Simulation summary

Calculations on SnW<sub>3</sub>S<sub>4</sub>Se<sub>4</sub> (space group P-6m2) with rVV10 yield a calculated energy band gap of 0.00 eV.
Calculations on SrPd<sub>2</sub>Ge<sub>2</sub> (100) (space group I4/mmm) (8.7 Å film) with DFT (LDA) yield a density of electronic states g(E) within roughly 0.2 eV on either side of the Fermi level of 0.571 states/eV per atom.
Calculations on the (110) surface of InAlN2 (space group I-42d) (5.0 Å film) with PET-MAD-S 1.6+D3(BJ) (machine-learned potential) yield a γ<sub>surf</sub> of 2.19 J m-2.
Calculations on a neutral Te monovacancy (next to 3 Ge) in GST-124 (GeSb<sub>2</sub>Te<sub>4</sub>) (space group R3m) (28-atom cell, from the pure elements) with rev-vdW-DF2 yield a formation energy of 2.06 eV.